Simulation summary

[r²SCAN] VCr14Mn (Cmmm): mean atoms-in-molecules (AIM) charge on V = 0.50 e, mean atoms-in-molecules (AIM) charge on Cr = -0.01 e, mean atoms-in-molecules (AIM) charge on Mn = -0.33 e
[r²SCAN] SrPtGe3 (I4mm): mean Sr Bader volume = 18.4 Å³, mean Pt Bader volume = 25.2 Å³, mean Ge Bader volume = 19.8 Å³
[r²SCAN] Mo2N (Pmm2): orbital-resolved DOS at EF for Mo 4d (eV⁻¹ per Mo atom) = 0.57, orbital-resolved DOS at EF for N 2p (eV⁻¹ per N atom) = 0.096
[r2SCAN+rVV10] C8H12N2O6 (P21/c): mean C Bader volume = 7.5 Å³, mean H Bader volume = 4.0 Å³, mean O Bader volume = 16.7 Å³, mean N Bader volume = 14.1 Å³
[r2SCAN+rVV10] C5H12Cl2N4OZn (P-1): convex hull distance ΔE_hull = 205 meV per atom, cohesive energy = 4.07 eV per atom, calculated density = 1.83 g cm⁻³
[r2SCAN+rVV10] EuAl2Te4 (P4/nbm): electron effective mass = 0.29 m0
[r2SCAN+rVV10] C32H30Cl4N4O4 (P-1): mean atomic volume = 10.4 Å³ per atom
[r²SCAN] La2Ni3IrSi4 (P-4m2): mean atomic volume = 16.4 Å³ per atom
[r²SCAN] ScHfZrAl (Pmmm): 3d orbital population per Sc atom (occupied states) = 1.9, barycentre of the filled part of the Sc 3d band referenced to the Fermi energy = -1.36 eV, 5d orbital population per Hf atom (occupied states) = 3.1, barycentre of the filled part of the Hf 5d band referenced to the Fermi energy = -1.48 eV, 4d orbital population per Zr atom (occupied states) = 3.2, barycentre of the filled part of the Zr 4d band referenced to the Fermi energy = -1.47 eV
[r2SCAN+U] Mn2InO5 (Cmcm): net magnetization = 0.00 μB per atom
[r²SCAN] Y5PdCu4 (P4/mmm) (remark: metallic, and in good metals electrons carry most of the heat): Pugh's ratio B/G = 2.19, vl = 4.45 km s⁻¹, vt = 2.37 km s⁻¹, average sound velocity = 2.65 km s⁻¹, Debye temperature TD = 286 K, minimum lattice thermal conductivity κ_min = 0.67 W m-1 K-1
[r2SCAN+rVV10] Au3Ge2Bi2 (C2/m): heat of formation = 0.12 eV per atom
[HSE06] C30H20Cl2 (P-1): computed bandgap = 2.21 eV
[r²SCAN] Ba5Ga2Sn (I4/mcm): orbital-resolved DOS at EF for Ba 5d (eV⁻¹ per Ba atom) = 0.42, orbital-resolved DOS at EF for Ga 4s (eV⁻¹ per Ga atom) = 0.018, orbital-resolved DOS at EF for Ga 4p (eV⁻¹ per Ga atom) = 0.51, orbital-resolved DOS at EF for Sn 5s (eV⁻¹ per Sn atom) = 0.008, orbital-resolved DOS at EF for Sn 5p (eV⁻¹ per Sn atom) = 0.15
[r2SCAN+U] Ca2FeAl2Si4BO16 (P-1): valence-band separation Ev1 − Ev2 within the VBM spin channel = 0.09 eV, depth of the opposite-spin valence-band top below the VBM = 0.00 eV
[r²SCAN] La2YO3 (P-3m1): Vzz(La) = -7.68 ×10²¹ V/m², lanthanum electric field gradient (EFG) asymmetry parameter = 0.00, size of the La NMR quadrupolar coupling CQ = 38.3 MHz, highest La NQR frequency = 8.20 MHz, Vzz(Y) = 5.33 ×10²¹ V/m², yttrium electric field gradient (EFG) asymmetry parameter = 0.00
[r2SCAN+rVV10] Rb2ZrAs2 (Ibam): me*[001] = 1.3 m0, electron effective mass along the a axis = 1.9 m0, conduction-band effective mass along b = 2.5 m0
[r2SCAN+rVV10] C8H12CdN8O4 (P21/c): bulk modulus K = 24 GPa
[r2SCAN+rVV10] BaLa3Te4 (Cmmm): elastic stiffness C44 = 13.3 GPa, elastic stiffness C55 = 61.9 GPa, elastic stiffness C66 = 13.6 GPa
[r²SCAN] Sr4CaF10 (I4/m): band-gap shift per unit pressure = 71.1 meV/GPa, computed volume deformation potential of the band gap aV = -5.46 eV, computed direct band gap deformation potential ∂Eg,dir/∂ln V = -5.46 eV, bulk modulus = 76.8 GPa
[r²SCAN] Hf2Rh2BiSb (Pm), 121Sb Mössbauer spectroscopy: site-averaged isomer shift δIS (rel. to InSb) = 2.72 mm/s
[r2SCAN+U shifted to the HSE06 gap] BaCrF4 (I4/mcm): direct absorption edge (α = 1 μm⁻¹) = 5.51 eV, computed absorption threshold measured from the band-gap energy = 1.24 eV, direct absorption edge (α = 10 μm⁻¹) = 6.76 eV, direct optical absorption coefficient α at λ = 589 nm = 0.00 per μm, theoretical maximum power conversion efficiency of a 0.5 μm thick solar cell from direct absorption = 0.0 %
[r2SCAN+rVV10] Sc3In3ZrSe8 (R-3m): interband ε2 at 0.5 eV = 0.10, interband ε2 at 0.75 eV = 0.07, interband ε2 at 1 eV = 0.15, interband ε2 at 1.25 eV = 1.3, interband ε2 at 1.5 eV = 2.8, interband ε2 at 2 eV = 5.7
[r²SCAN] GaMo3Se3 (P63/m): Mo–Se nearest-neighbor distance = 2.62 Å, Ga–Se nearest-neighbor distance = 3.26 Å